Computed values

## Mg + Re system (two neutral atoms in free space), for the lowest-energy unrestricted determinant found
scalar-relativistic r2SCAN results
remark: spin-contaminated, so the true ground state's may differ
net number of unpaired spins (1.8 Å apart): 3
net number of unpaired spins (2 Å apart): 3

## neutral N atom interacting with a second neutral N atom in vacuum, for the lowest-energy unrestricted determinant found
scalar-relativistic r2SCAN results
net number of unpaired spins (0.05 Å apart): 2
net number of unpaired spins (0.07 Å apart): 0.00
net number of unpaired spins (0.1 Å apart): 0.00
net number of unpaired spins (0.125 Å apart): 0.00
net number of unpaired spins (0.15 Å apart): 0.00
net number of unpaired spins (0.2 Å apart): 0.00

## Mg + Ge system (two neutral atoms in free space), for the lowest-energy unrestricted determinant found
scalar-relativistic r2SCAN results
net number of unpaired spins (0.2 Å apart): 2
net number of unpaired spins (0.25 Å apart): 0.00
net number of unpaired spins (0.3 Å apart): 0.00
net number of unpaired spins (0.35 Å apart): 0.00
net number of unpaired spins (0.4 Å apart): 0.00
net number of unpaired spins (0.45 Å apart): 0.00

## V + Br system (two neutral atoms in free space), for the lowest-energy unrestricted determinant found
scalar-relativistic r2SCAN results
net number of unpaired spins (0.6 Å apart): 0.00
net number of unpaired spins (0.7 Å apart): 2
net number of unpaired spins (0.8 Å apart): 2
net number of unpaired spins (0.9 Å apart): 2
net number of unpaired spins (1 Å apart): 4
net number of unpaired spins (1.1 Å apart): 6

## an isolated pair of neutral Rb and Tl atoms, lowest electronic state found, spin-unrestricted
scalar-relativistic r2SCAN results
net number of unpaired spins (0.35 Å apart): 2
net number of unpaired spins (0.4 Å apart): 4
net number of unpaired spins (0.45 Å apart): 4
net number of unpaired spins (0.5 Å apart): 4
net number of unpaired spins (0.6 Å apart): 4
net number of unpaired spins (0.7 Å apart): 2

## Fe + Os system (two neutral atoms in free space), for the lowest-energy unrestricted determinant found
scalar-relativistic r2SCAN results
net number of unpaired spins (1.3 Å apart): 2
net number of unpaired spins (1.4 Å apart): 2
net number of unpaired spins (1.5 Å apart): 2
net number of unpaired spins (1.6 Å apart): 4
net number of unpaired spins (1.8 Å apart): 4
net number of unpaired spins (2 Å apart): 6

## B + I system (two neutral atoms in free space), for the lowest-energy unrestricted determinant found
scalar-relativistic MP2 results
remark: unlike r2SCAN's
net number of unpaired spins (0.5 Å apart): 0.00
net number of unpaired spins (1 Å apart): 0.00

## an isolated pair of neutral Se and Rb atoms, lowest electronic state found, spin-unrestricted
scalar-relativistic r2SCAN results
net number of unpaired spins (0.3 Å apart): 1
net number of unpaired spins (0.35 Å apart): 1
net number of unpaired spins (0.4 Å apart): 3
net number of unpaired spins (0.45 Å apart): 1
net number of unpaired spins (0.5 Å apart): 1
net number of unpaired spins (0.6 Å apart): 3

## P + Ga system (two neutral atoms in free space), for the lowest-energy unrestricted determinant found
scalar-relativistic r2SCAN results
net number of unpaired spins (0.5 Å apart): 0.00
net number of unpaired spins (0.6 Å apart): 0.00
net number of unpaired spins (0.7 Å apart): 0.00
net number of unpaired spins (0.8 Å apart): 0.00
net number of unpaired spins (0.9 Å apart): 0.00
net number of unpaired spins (1 Å apart): 0.00

## Cr + Tl system (two neutral atoms in free space), for the lowest-energy unrestricted determinant found
scalar-relativistic Hartree-Fock results
remark: unlike r2SCAN's
net number of unpaired spins (1.4 Å apart): 7
net number of unpaired spins (1.5 Å apart): 7
net number of unpaired spins (1.6 Å apart): 7
net number of unpaired spins (1.8 Å apart): 7
net number of unpaired spins (2 Å apart): 7
net number of unpaired spins (2.2 Å apart): 7

## B + Lu system (two neutral atoms in free space), for the lowest-energy unrestricted determinant found
scalar-relativistic r2SCAN results
net number of unpaired spins (0.15 Å apart): 4
net number of unpaired spins (0.2 Å apart): 4
net number of unpaired spins (0.25 Å apart): 2
net number of unpaired spins (0.3 Å apart): 2
net number of unpaired spins (0.35 Å apart): 0.00
net number of unpaired spins (0.4 Å apart): 0.00

## Cl + Sn system (two neutral atoms in free space), for the lowest-energy unrestricted determinant found
scalar-relativistic r2SCAN results
net number of unpaired spins (1.2 Å apart): 1
net number of unpaired spins (1.3 Å apart): 1
net number of unpaired spins (1.4 Å apart): 1
net number of unpaired spins (1.5 Å apart): 1
net number of unpaired spins (1.6 Å apart): 1
net number of unpaired spins (1.8 Å apart): 1

## Zn + Ga system (two neutral atoms in free space), for the lowest-energy unrestricted determinant found
scalar-relativistic Hartree-Fock results
remark: unlike r2SCAN's
net number of unpaired spins (1.5 Å apart): 3
net number of unpaired spins (1.6 Å apart): 3
net number of unpaired spins (1.8 Å apart): 3

## an isolated pair of neutral Ni and Ru atoms, lowest electronic state found, spin-unrestricted
scalar-relativistic r2SCAN results
net number of unpaired spins (0.3 Å apart): 2
net number of unpaired spins (0.35 Å apart): 2
net number of unpaired spins (0.4 Å apart): 2
net number of unpaired spins (0.45 Å apart): 2
net number of unpaired spins (0.5 Å apart): 2
net number of unpaired spins (0.6 Å apart): 2

## N + Nb system (two neutral atoms in free space), for the lowest-energy unrestricted determinant found
scalar-relativistic PBE0 results
remark: unlike r2SCAN's
net number of unpaired spins (0.8 Å apart): 2
net number of unpaired spins (0.9 Å apart): 2
net number of unpaired spins (1 Å apart): 2

## C + Mn system (two neutral atoms in free space), for the lowest-energy unrestricted determinant found
scalar-relativistic Hartree-Fock results
remark: unlike r2SCAN's
net number of unpaired spins (0.8 Å apart): 3

## Ca + V system (two neutral atoms in free space), for the lowest-energy unrestricted determinant found
scalar-relativistic r2SCAN results
net number of unpaired spins (1.1 Å apart): 3
net number of unpaired spins (1.2 Å apart): 3
net number of unpaired spins (1.3 Å apart): 3
net number of unpaired spins (1.4 Å apart): 3
net number of unpaired spins (1.5 Å apart): 5
net number of unpaired spins (1.6 Å apart): 5

## Ar + Re system (two neutral atoms in free space), for the lowest-energy unrestricted determinant found
scalar-relativistic ωB97M-V results
remark: unlike r2SCAN's
net number of unpaired spins (0.9 Å apart): 1

## an isolated pair of neutral Rb and Mo atoms, lowest electronic state found, spin-unrestricted
scalar-relativistic r2SCAN results
remark: the basis may hold a barely bound electron too tightly
net number of unpaired spins (0.35 Å apart): 1

## B + Nb system (two neutral atoms in free space), for the lowest-energy unrestricted determinant found
scalar-relativistic CCSD(T) results
remark: unlike r2SCAN's
net number of unpaired spins (1.5 Å apart): 0.00
net number of unpaired spins (1.6 Å apart): 0.00

## Mg + P system (two neutral atoms in free space), for the lowest-energy unrestricted determinant found
scalar-relativistic r2SCAN results
net number of unpaired spins (0.125 Å apart): 3
net number of unpaired spins (0.15 Å apart): 3
net number of unpaired spins (0.2 Å apart): 1
net number of unpaired spins (0.25 Å apart): 1
net number of unpaired spins (0.3 Å apart): 1
net number of unpaired spins (0.45 Å apart): 1

## Ni + Ga system (two neutral atoms in free space), for the lowest-energy unrestricted determinant found
scalar-relativistic Hartree-Fock results
remark: unlike r2SCAN's
net number of unpaired spins (0.25 Å apart): 3
net number of unpaired spins (1.1 Å apart): 3
net number of unpaired spins (1.2 Å apart): 3
net number of unpaired spins (1.3 Å apart): 3
net number of unpaired spins (1.4 Å apart): 3
net number of unpaired spins (1.5 Å apart): 3

## an isolated pair of neutral H and Na atoms, lowest electronic state found, spin-unrestricted
scalar-relativistic r2SCAN results
net number of unpaired spins (0.05 Å apart): 0.00
net number of unpaired spins (0.07 Å apart): 0.00
net number of unpaired spins (0.1 Å apart): 0.00
net number of unpaired spins (0.125 Å apart): 0.00
net number of unpaired spins (0.15 Å apart): 0.00
net number of unpaired spins (0.2 Å apart): 0.00

## an isolated pair of neutral Sr and Lu atoms, lowest electronic state found, spin-unrestricted
scalar-relativistic MP2 results
remark: unlike r2SCAN's
net number of unpaired spins (0.7 Å apart): 1

## Na + Bi system (two neutral atoms in free space), for the lowest-energy unrestricted determinant found
scalar-relativistic r2SCAN results
net number of unpaired spins (1.4 Å apart): 0.00
net number of unpaired spins (1.5 Å apart): 0.00
net number of unpaired spins (1.6 Å apart): 2
net number of unpaired spins (1.8 Å apart): 2
net number of unpaired spins (2 Å apart): 2
net number of unpaired spins (2.2 Å apart): 2

## an isolated pair of neutral O and Te atoms, lowest electronic state found, spin-unrestricted
scalar-relativistic LDA results
remark: unlike r2SCAN's
net number of unpaired spins (0.45 Å apart): 0.00
net number of unpaired spins (0.5 Å apart): 0.00

## Al + Ga system (two neutral atoms in free space), for the lowest-energy unrestricted determinant found
scalar-relativistic r2SCAN results
net number of unpaired spins (0.2 Å apart): 2
net number of unpaired spins (0.25 Å apart): 0.00
net number of unpaired spins (0.3 Å apart): 0.00
net number of unpaired spins (0.35 Å apart): 0.00
net number of unpaired spins (0.4 Å apart): 0.00
net number of unpaired spins (0.45 Å apart): 0.00

## Pd + W system (two neutral atoms in free space), for the lowest-energy unrestricted determinant found
scalar-relativistic Hartree-Fock results
remark: unlike r2SCAN's
net number of unpaired spins (0.8 Å apart): 6
net number of unpaired spins (0.9 Å apart): 6
net number of unpaired spins (1 Å apart): 6
net number of unpaired spins (1.1 Å apart): 6
net number of unpaired spins (1.2 Å apart): 6
net number of unpaired spins (1.3 Å apart): 6

## Rb + Zr system (two neutral atoms in free space), for the lowest-energy unrestricted determinant found
scalar-relativistic LDA results
remark: unlike r2SCAN's
net number of unpaired spins (0.6 Å apart): 1
net number of unpaired spins (0.7 Å apart): 1
net number of unpaired spins (1 Å apart): 1

## He + Ca system (two neutral atoms in free space), for the lowest-energy unrestricted determinant found
scalar-relativistic CCSD(T) results
remark: unlike r2SCAN's
net number of unpaired spins (0.15 Å apart): 0.00
net number of unpaired spins (0.45 Å apart): 0.00
net number of unpaired spins (0.5 Å apart): 0.00

## Si + Se system (two neutral atoms in free space), for the lowest-energy unrestricted determinant found
scalar-relativistic r2SCAN results
net number of unpaired spins (1.8 Å apart): 0.00
net number of unpaired spins (2 Å apart): 0.00

## Co + Ir system (two neutral atoms in free space), for the lowest-energy unrestricted determinant found
scalar-relativistic ωB97M-V results
remark: unlike r2SCAN's
net number of unpaired spins (0.5 Å apart): 0.00
net number of unpaired spins (1.5 Å apart): 2
net number of unpaired spins (1.6 Å apart): 2
net number of unpaired spins (2 Å apart): 4